Simulation summary

BaAg4S3 [R-3c], element: Ag, temperature: 600, vacancies: 0 / PET-MAD corrected by r2SCAN+rVV10, by classical dynamics / log tracer diffusion coefficient of Ag (or its upper limit) at 600 K in the perfect crystal -5.45 log₁₀ of cm²/s / log10 of Ag's ionic conductivity (or its upper limit) at 600 K in the perfect crystal, in dynamics under a potential corrected by DFT -0.26 S/cm / activation energy of Ag's diffusion in the perfect crystal, in dynamics under a potential corrected by DFT 0.24 eV
Cs2Ag3TeBr3 [Pmm2], element: Ag, temperature: 600, vacancies: 0 / PET-MAD corrected by r2SCAN+rVV10, by classical dynamics / log tracer diffusion coefficient of Ag (or its upper limit) at 600 K in the perfect crystal -4.97 log₁₀ of cm²/s / log10 of Ag's ionic conductivity (or its upper limit) at 600 K in the perfect crystal, in dynamics under a potential corrected by DFT -0.27 S/cm / activation energy of Ag's diffusion in the perfect crystal, in dynamics under a potential corrected by DFT 0.14 eV